Calculated properties

Calculations on tetragonal GaTiSbO₆ in No. 102 with r2SCAN yield a C11 of 284 GPa, a C12 of 180 GPa, a C13 of 160 GPa, a C33 of 461 GPa, a C44 of 117 GPa and a C66 of 216 GPa.
Calculations on chalcopyrite silver aluminium sulfide in No. 122 with r2SCAN yield a C11 of 92.3 GPa, a C12 of 61.4 GPa, a C13 of 61.4 GPa, a C33 of 82.8 GPa, a C44 of 24.1 GPa and a C66 of 32.0 GPa.
Calculations on Cu2HgSiTe2S2 in C2 with r2SCAN yield a C11 of 100 GPa, a C12 of 52.9 GPa, a C13 of 40.7 GPa, a C22 of 87.7 GPa, a C23 of 52.8 GPa and a C33 of 92.4 GPa.
With r²SCAN+rVV10 and r²SCAN, we obtain for monoclinic In₃AsSe₃ in No. 8 a C11 of 63.5 GPa, a C12 of 12.4 GPa, a C13 of 17.6 GPa, a C22 of 74.1 GPa, a C23 of 23.3 GPa and a C33 of 57.3 GPa.
Calculations on tetragonal MgFe₃Cr₈O₁₆ in No. 115 with r²SCAN+U and HSE06 yield a C11 of 296 GPa, a C12 of 113 GPa, a C13 of 158 GPa, a C33 of 281 GPa, a C44 of 90.6 GPa and a C66 of 39.4 GPa.
Calculations on AgZn2AlSe4 in I-42m with r2SCAN yield a C11 of 83.7 GPa, a C12 of 52.0 GPa, a C13 of 53.3 GPa, a C33 of 81.0 GPa, a C44 of 32.5 GPa and a C66 of 33.2 GPa.
With r²SCAN+U and PBEsol+U, we obtain for tetragonal PtCrSbO₆ in No. 102 a C11 of 281 GPa, a C12 of 225 GPa, a C13 of 160 GPa, a C33 of 509 GPa, a C44 of 113 GPa and a C66 of 230 GPa.
With r2SCAN, we obtain for rhombohedral Ag₃MoO₃F₃ in No. 146 a C11 of 111 GPa, a C12 of 86.5 GPa, a C13 of 48.8 GPa, a C33 of 52.7 GPa, a C44 of 9.5 GPa and a C14 of -1.7 GPa.
With r2SCAN, we obtain for defect chalcopyrite zinc gallium selenide in No. 82 a C16 of 0.7 GPa.
With r2SCAN, we obtain for tetragonal Nb₂Ir₂GaSb in No. 122 a C11 of 280 GPa, a C12 of 148 GPa, a C13 of 148 GPa, a C33 of 277 GPa, a C44 of 88.1 GPa and a C66 of 89.6 GPa.
Calculations on Cd2TeS in P-4m2 with r²SCAN+rVV10 and r²SCAN yield a C11 of 77.8 GPa, a C12 of 32.7 GPa, a C13 of 45.5 GPa, a C33 of 59.9 GPa, a C44 of 18.7 GPa and a C66 of 8.7 GPa.
Calculations on SrCaZnAs2 in Cmc21 with r²SCAN+rVV10 and r²SCAN yield a C11 of 123 GPa, a C12 of 39.2 GPa, a C13 of 29.1 GPa, a C22 of 94.1 GPa, a C23 of 34.6 GPa and a C33 of 59.7 GPa.